DFT results

compound; case; method; remark; decadic logarithm of the reactive sticking coefficient at 300 °C in the absence of blocking by the layer
the reaction NH3* → NH2* + H* on Mo(110) precovered with 7.1 NH per nm²; 1.12 nm² cell; harmonic transition-state theory on rev-vdW-DF2; "this method missed its lab check on clean surfaces' barriers; the layer has a lower arrangement that the search missed; counts from the reactant's rearranged layer; the search may have missed a lower arrangement of the layer; any barrier to entering the layer is left out"; -1.6
reaction Ru(cymene)(tmm)* → Ru(cymene)* + tmm* on Ru(0001) precovered with 10.1 H per nm²; 1.59 nm² cell, cymene: p-cymene, tmm: trimethylenemethane; harmonic transition-state theory on r2SCAN+rVV10//rev-vdW-DF2; "the same calculation in rev-vdW-DF2 missed its lab check on clean surfaces' barriers; the search may have missed a lower arrangement of the layer; the path may rise further; any barrier to entering the layer is left out; only an estimate, as no saddle converged; may be too fast, as any rise to the separated fragments isn't counted"; 0.0